the reaction BCl* + H* → HCl* + B* on Co(0001) / rev-vdW-DF2 (remark: not checked against measurements) / ΔE_rxn (species adsorbed separately): 2.04 eV
Ge (germanium), V(Ge) center, net spin 1 μB at charge -1 and 2 μB at charge -2, in a metastable form at charge -1 / HSE06 (remark: the spin is unsure; less sure for a partly filled level; depends on the cell's size; such barriers missed their lab check, and real ones can be far lower) / ΔE_b for electron capture, q = -1 (classical, from potential energy curves along the configuration coordinate): 1.06 eV / electron capture barrier from Marcus theory (initial charge state -1): 2.20 eV / Marcus hole-capture barrier, q = -2: 1.13 eV
bare Mo(110) slab, reaction [C4H9S]* + HfCl4 → Cl* + [C4H9S]HfCl3* at a full inhibitor layer of butanethiol (bound by BuSH → C4H9S* + ½ H2; 5.9 per nm²), less one molecule per cell,, 1.54 nm² cell / r2SCAN+rVV10 / reacting Hf-S distance at the transition state: 2.47 Å / reacting Hf-Cl distance at the transition state: 3.46 Å / reacting Cl-Mo distance at the transition state: 2.70 Å
bare Cu(111) slab, reaction [C4H10N]* + HfCl4 → Cl* + [C4H10N]HfCl3 at a full inhibitor layer of butylamine (bound by BuNH2 → C4H10N* + ½ H2; 6.1 per nm²), 1.48 nm² cell, gas at 10 Pa / transition-state theory on rev-vdW-DF2//r2SCAN+rVV10 (remark: not checked against measurements; from a constrained structure, not a true saddle; the final products' energy is unknown; with estimated vibrations) / common logarithm of the net per-site reaction rate in s⁻¹ at 150 °C, competition from other reactions ignored: -31.2 / common logarithm of the net per-site reaction rate in s⁻¹ at 250 °C, competition from other reactions ignored: -25.2 / common logarithm of the net per-site reaction rate in s⁻¹ at 350 °C, competition from other reactions ignored: -21.1
Ru on Ti's site in amorphous TiB2, mean over sites / r2SCAN (remark: not checked against measurements; a learned potential made the glass; sites were chosen for an easy hop of the host's atom) / E_m into a neighbouring V_Ti: 1.66 eV
amorphous In-Ga mixed oxide with a molar In-to-Ga ratio of 1:5, In atom (with a share of the trapped electrons; neighbours O at 2.14, 2.26, 2.36 and 2.56 Å; nearest metal Ga at 2.58 Å; 4.13 Å from the defect) at interstitial H (charge -1; as a hydroxyl; nearest metals Ga at 2.6 Å, Ga at 2.6 Å, Ga at 2.7 Å, Ga at 2.8 Å and Ga at 2.8 Å) / LAK on r2SCAN geometries (remark: such values missed their lab check, which had only other elements; a learned potential made the glass; metals trap two of the electrons, and in HSE06 such forms are almost never as stable as charge +1; includes a lasting rearrangement of the glass) / nuclear quadrupole interaction constant C_Q(¹¹⁵In): -381 MHz / asymmetry parameter of the nuclear quadrupole interaction: 0.33
Mn at the coincidence interface of Mo(110) with Ta-terminated WC-type TaN(0001), one solute atom per 1.05 nm², matched at 15:14 surface cells, rotated by 0.4°, TaN strained by 1.4% and -0.7% / r2SCAN (remark: not checked against measurements; an idealized interface, with no sites tried inside the TaN; the host has moments that may be an artifact) / free-surface segregation energy of a solute from a substitutional site in bulk Mo to the TaN fracture surface (negative if bound): -0.53 eV
clean NiAl(110) slab, Ni atom (bonded to 4 C, and to 2 Ni and 2 Al of the surface) of intact adsorbed Ni(CO)4, coverage 1.08 per nm² / r2SCAN ΔSCF on r2SCAN+rVV10 geometries (remark: not checked against measurements; partly dissociated, with a bond stretched by over 18%; at best metastable, as a reacted form is lower; less sure for a transition metal in a compound) / shift in Ni 2p3/2 core ionisation energy (binding energy plus adsorbate-free surface work function) relative to nickel attached to 4 C in Ni(CO)4 gas: -2.82 eV / initial-state component of the Ni 2p3/2 XPS chemical shift with respect to Ni coordinated by 4 C in gaseous Ni(CO)4, after addition of the adsorbate-free substrate's work function: -0.29 eV / relaxation contribution to the Ni 2p3/2 chemical shift relative to Ni bonded to 4 C in the free Ni(CO)4 molecule, after addition of the adsorbate-free substrate's work function: -2.53 eV
anatase titania, N(O) center, in its lowest form at each charge / r2SCAN (remark: not checked against measurements) / minimum principal component of the elastic dipole tensor, charge state -1, Fermi level at the valence band maximum (positive for expansion): 0.3 eV / median eigenvalue of P_ij for q = -1 and E_F = E_v (positive = lattice expansion): 2.5 eV / largest principal value of the elastic dipole tensor in charge state -1 with the Fermi level at the VBM (positive for lattice expansion): 6.1 eV
one F atom replacing one O atom in amorphous Ga-Zn oxide (Ga:Zn atomic ratio 2:1), at an O site originally bonded to Ga at 1.84 Å, Ga at 1.86 Å, Ga at 1.87 Å / r2SCAN (remark: a learned potential made the glass; not checked against measurements; one site in one model) / ΔE_rxn of O vacancy filling (½F2 reference, charge 0 → +1, E_F = E_C, negative when favored): -4.18 eV / ΔE_rxn of O vacancy filling (½F2 reference, charge +2 → +1, E_F = E_C, negative when favored): -5.50 eV
InGaZnO4 (amorphous, low density, 4.75 g/cm³), In atom (bonded to 6 O; 3.62 Å from the defect) at an O vacancy holding one H (charge +1; as H on metal; the missing O was bonded to 1 In, 1 Ga and 2 Zn; nearest metals Zn at 1.7 Å, Zn at 1.9 Å, Ga at 2.2 Å, In at 2.5 Å and Zn at 3.1 Å) / HSE06 on r2SCAN geometries (remark: such values missed their lab check, which had only other elements; a learned potential made the glass; the sign means little, as η is near 1) / nuclear quadrupole interaction constant C_Q(¹¹⁵In): -187 MHz
the gas-phase dissociative electron attachment e⁻ + ZnMe(NHtBu) → Zn(NHtBu)⁻ + CH3 / ωB97M-V//ωB97X-D3(BJ) (remark: not checked against measurements) / thermodynamic energy threshold E_thr at 0 K: 1.99 eV
amorphous InGaZnO_x (In/Ga/Zn molar ratio 3/1/1), Zn atom (neighbours O at 1.94, 2.01 and 2.05 Å; H at 1.64 Å; nearest metal In at 3.10 Å; 1.64 Å from the defect) at an O vacancy holding one H (charge -1; as H on metal; the missing O was bonded to 2 In and 2 Zn; nearest metals Ga at 1.6 Å, In at 1.6 Å, Zn at 2.1 Å, Ga at 3.2 Å and Zn at 3.4 Å) / LAK on r2SCAN geometries (remark: such values missed their lab check; a learned potential made the glass; it may ionize in a larger cell; metals trap two of the electrons, and in HSE06 such forms are almost never as stable as charge +1; the sign means little, as η is near 1) / ⁶⁷Zn quadrupole coupling C_Q (eQV_zz/h): 19.0 MHz / asymmetry parameter of the nuclear quadrupole interaction: 0.91
β-Si3N4 in P63/m, Pt on Si's site, net spin 0 μB at charge -2 and 1 μB at charge -3 / HISS (remark: the spin is unsure; this method missed its lab check) / E(3−/2−) - E_VBM: 4.32 eV / E_CBM - E(3−/2−): 2.31 eV
α-aluminum trifluoride in R-3c, no. 167, Ta(Al) center / r2SCAN / tantalum Bader net charge at a total defect charge of +2: 3.36 e / tantalum Bader net charge at a total defect charge of +1: 2.88 e / tantalum Bader net charge at a total defect charge of 0: 2.31 e / tantalum Bader net charge at a total defect charge of -1: 1.66 e / tantalum Bader net charge at a total defect charge of -2: 1.16 e
polar orthorhombic Hf0.5Zr0.5O2 (space group 29) with cation-site Ca at 3.12% and compensating O vacancies on 1.56% of the O sublattice, (111) film at 0% biaxial strain, one quasi-random Zr16Hf15CaO63 cell / LDA (remark: not checked against measurements) / a: 5.197 Å / lattice constant b: 5.007 Å / c: 5.034 Å